We ran DFT-PBEsol on AgBi₂S₃F (P2₁/m, no. 11) (remark: doubtful) and found that its reciprocal of the direction-averaged inverse hole effective mass is 0.491 mₑ. We ran PET-OMat-S (machine-learned potential) on Fe₂NiZnN (P4/mmm, no. 123) and found that its modulus of rigidity (Hill average) is 73.80 GPa, its modulus of elasticity (Hill average) is 190.8 GPa, its C11 is 300.8 GPa, its C12 is 67.84 GPa, its C13 is 88.52 GPa and its C33 is 291.6 GPa. We ran DFT-PBEsol on TaW₅ (C2/m, no. 12) and found that its lowest optical phonon frequency at Γ (imaginary shown as negative) is 135.8 cm-1. We ran CHGNet 0.3.0 (machine-learned potential) on RhCo₃ (P6̄m2, no. 187) (+1% uniaxial deformation along [0001]) and found that its cell volume per atom is 12.0 Å³/atom. We ran TPSS on ordered Ag₂Si₀.₅Ge₀.₅S₃ (Cm, no. 8) and found that its calculated Eg^dir is 1.290 eV. We ran r2SCAN+SOC on Pt₂In (I4/mmm, no. 139) (under 15 GPa pressure) and found that its cell volume per atom is 15.6 Å³/atom. When Ge4SeTe3 (Pm) (at 6 GPa) is calculated with hybrid DFT (HSE06), the calculated Eg^dir is 0.305 eV. We ran DFT-PBEsol on Ca₃SiN₃ (R3̄, no. 148) and found that its calculated Eg^dir is 0.724 eV. We ran PET-OMat-S+D3(BJ) (machine-learned potential) on Hf4ZrS10 (C2/m) and found that its cell volume per atom is 21.6 Å³/atom. We ran hybrid DFT (HSE06) on cadmium selenate (CdSeO₄) (Cmcm, no. 63) and found that its calculated band gap is 3.94 eV. When Ni₅Sn (R32, no. 155) (spin-paired calculation) is calculated with AM05, the DOS near EF (about ±0.4 eV) is 1.524 states/eV per atom and the ΔE relative to the ferromagnetic (FM) start is 0.00 meV per Ni atom. We ran PET-OMAD-S (machine-learned potential) on Ta2WMoN4 (P3m1) (at 8 GPa) and found that its cell volume per atom is 10.0 Å³/atom. When WCrNi₆ (Pmm2, no. 25) (-2% uniaxial deformation along [010]) is calculated with vdW-DF2, the DOS near EF (about ±0.4 eV) is 0.894 states/eV per atom and the maximum local spin moment is 1.011 μ_B. We ran DFT (r2SCAN) on ordered SrS₀.₂Se₀.₈ (Immm, no. 71) and found that its formation energy from the elements is -2.39 eV/atom. We ran DFT (r2SCAN) on Tc₃Si₂Te₆ (P3̄1c, no. 163) (using the Mn₃Si₂Te₆ cell parameters) (remark: doubtful: a missing or small moment may come from starting with too little spin, or none) and found that its avg. NN distance at the Tc site (6 neighbors) is 2.852 Å. When RuIr (P-3m1) (-2% biaxial strain in the (0001) plane) is calculated with rev-vdW-DF2, the avg. Fermi velocity vF is 5.266 10⁵ m/s.